Calculated properties

Compound, Space group, Functional, DOS within ~0.4 eV of EF [states/eV per atom]
CaCo2GeSi, I4mm, optB88-vdW, 0.524